Calculated properties

compound & space group & system & functional & result \\
\hline
CaFeAs2O6 & R3 & - & HSE06+BSE & E_b^exc of the direct-exciton ground state 0.786 eV; lowest bright exciton energy 1.166 eV \\
CuC2N3 & Pnma & at 8 GPa & GGA-PBEsol & theoretical VBM–CBM gap 1.90 eV \\